According to r2SCAN, MgCuF4 (P2_1/c, monoclinic) has a magnetization M of 0.2 μB/atom.
At the r2SCAN level, B5AlAs2Sb4 (P3m1, trigonal) (remark: without LO-TO splitting) shows an ω_max(Γ) of 665 cm-1.